{"compound": "In4Sn3O12", "space_group": "P1, triclinic", "method": "DFT (r2SCAN)", "remark": "signs depend on the cell's orientation", "piezoelectric strain coefficient (d11) [pC/N]": -3.2, "piezoelectric strain coefficient (d12) [pC/N]": 1.3, "piezoelectric strain coefficient (d13) [pC/N]": 1.6, "piezoelectric strain coefficient (d14) [pC/N]": -2.2, "piezoelectric strain coefficient (d15) [pC/N]": -1.1, "piezoelectric strain coefficient (d16) [pC/N]": 1.9}